formula, system, theory, remark, result
P63/mmc InSe(0001) on F-43m AlAs(111)A, -, r²SCAN+rVV10 with HSE06 band edges, -, valence band offset Ev(InSe) − Ev(AlAs) -1.10 eV; conduction band offset Ec(InSe) − Ec(AlAs) -1.96 eV
CuZn(110)/BN(0001) (layered boron nitride type), -, r²SCAN+rVV10 with HSE06 band edges, -, n-type Schottky barrier 3.26 eV
Pd(001)/GaN(0001) interface with Mg on the Ga site, 0.71×10¹⁴ per cm², r2SCAN, the reference site may not be converged; an idealized interface; this method failed its lab check on Si and Ge, energy of segregation to the interface from within GaN -0.52 eV
NiAl(110)/anti-rutile-structured Ti2N(111), -, r²SCAN+rVV10, -, separation work 2.72 J m⁻²; adhesion energy Wad (capped at twice the metal's surface energy) 2.72 J m⁻²; contact angle 69 deg; film–substrate separation 2.11 angstrom
cubic HfO2(111) deposited on GeS(100), -, r²SCAN+rVV10 with HSE06 band edges, -, valence band offset Ev(HfO2) − Ev(GeS) -2.76 eV; conduction band offset Ec(HfO2) − Ec(GeS) 0.98 eV
Al(001)/rock salt-structured NbN(001), -, r²SCAN+rVV10, this method failed its lab check, separation work 1.67 J m⁻²; adhesion energy Wad (capped at twice the metal's surface energy) 1.67 J m⁻²; contact angle 67 deg
Ir(111) on YTaO4(010) (M′-fergusonite structure), -, r²SCAN+rVV10, this method failed a lab check: a work of adhesion's change between two substrates, separation work 0.79 J m⁻²; adhesion energy Wad (capped at twice the metal's surface energy) 0.79 J m⁻²; contact angle 137 deg
single-layer WS2 with a HfxSi1−xO2 (x = 0.9) overlayer, -, r2SCAN, a learned potential made the glass; this method failed its lab check, mass density of the insulator 8.129 g/cm3; optical dielectric constant of the insulator 3.819
Nb3B4(001)/polar orthorhombic ZrO2(100) interface, -, r²SCAN+rVV10 with HSE06 band edges, this method failed a lab check: a barrier's change between two metals on one substrate, n-type Schottky barrier 1.58 eV; p-type Schottky barrier 3.92 eV
"interface of PbTiO3 with SrxPb1−xHfO3 (x = 0.5), pseudomorphic on PrScO3(001)", -, a dielectric-dependent hybrid with spin–orbit coupling, -, valence band offset Ev(PbTiO3) − Ev(Sr0.5Pb0.5HfO3) 0.284 eV; computed band gap Eg of PbTiO3 2.304 eV; computed band gap Eg of Sr0.5Pb0.5HfO3 4.147 eV
single-layer PbI2 contacted by Au(110), -, r²SCAN+rVV10, -, work of separation without relaxation 0.460 J m⁻²; vertical separation dz at the interface 2.682 angstrom; contact work function 5.048 eV; change in E_vac after adding the 2D layer -0.716 eV
"interface of LaxBi1−xLuO3 (x = 0.5) with SrZrO3, pseudomorphic on SrZrO3(001)", -, a dielectric-dependent hybrid with spin–orbit coupling, this method failed a lab check: barrier for electrons, conduction band offset Ec(SrZrO3) − Ec(La0.5Bi0.5LuO3) 0.764 eV